Simulation summary

With r2SCAN meta-GGA, we obtain for N3Sc2Ti (C2/m, monoclinic) a shear modulus of 185 GPa and an elastic modulus (E) of 442 GPa.
Calculations on FeB-type zirconium monogermanide with r2SCAN meta-GGA yield a magnetization M of 0.0 μB per atom.
With r2SCAN meta-GGA, we obtain for Zr2NiAs (P21/m) a V/N of 18 A^3/atom.
Calculations on BaCdS2 (Pmc21) with r²SCAN+rVV10 yield a magnetization M of 0.0 μB per atom.